DFT results

| formula | symmetry | system | method | remark | result | lab value |
|---|---|---|---|---|---|---|
| B-Ta2O5 | - | - | r²SCAN+D3(BJ) | - | ΔH_f -3.10 eV/atom | Ta2O5 (phase not stated): formation enthalpy -2040 kJ/mol (298 K) |
| Y2CoPtB | P4/mmm | - | HSE06 | - | calculated energy band gap 0.00 eV | - |
| La3Ga | I4/mmm | - | BEEF-vdW | - | ΔH_f -0.25 eV/atom | - |
| MgCd5S6 | C222 | - | PBEsol | - | lowest zone-centre optic mode frequency (negative when imaginary) 51.15 cm-1; ε_∞ (isotropic average) 5.861; direction-averaged n(0) 2.421 | - |
| WIn2AsO8 | Cmmm | - | PBEsol | - | Θ_D (elastic) 483.8 K | - |
| Cd2Zn | C2/m | in the unit cell of Au2Zn | WC | - | calculated energy band gap 0.00 eV | - |
| BaCu2Al | R-3m | +2.25% uniaxial strain parallel to [0001] | PET-MAD-S 1.6 (machine-learned potential) | - | strain-induced change in total energy 2.443 meV atom⁻¹; longitudinal stress in uniaxial tension (+) or compression (−) 1.583 GPa | - |
| GaAl3P3As | Pm | - | r2SCAN | - | lowest zone-centre optic mode frequency (negative when imaginary) 85.30 cm-1 | - |
| BaMg2AgGa | I4mm | - | PET-MAD-S 1.6 (machine-learned potential) | without LO-TO splitting | highest-frequency Γ mode without LO–TO splitting 225 cm-1 | - |
| CsYW2O8 | P-3m1 | - | PBE0 | - | calculated minimum direct energy gap 7.045 eV | - |
| Ag2Te | P212121 | - | r2SCAN | - | ΔH_f -0.09 eV/atom | Ag2Te (P21/c): formation enthalpy -36 kJ/mol, or -0.124 eV/atom (298.15 K) |
| RbK2ReO4 | I-4 | external pressure of 10 GPa | r2SCAN | - | static dielectric constant ε_0 6.1 | - |